First-principles data

Q: What does rev-vdW-DF2 give for cyclo[C(CH2CH3)CH2CH2CH2CH2]* + * → cyclo[C(CH2CH3)CH2CH2CH2CH]* + H* over Ru(10-11) (remark: this method missed its lab check)?
A: The activation barrier from the adsorbed reactant is 0.01 eV.

Q: What does rev-vdW-DF2 give for CH2CO(a) → CH2C(a) + O(a) on the Mo(321) facet (remark: this method missed its lab check)?
A: The activation barrier from the adsorbed reactant is 0.34 eV and the energy of the transition state relative to the gas-phase reactant is -2.66 eV.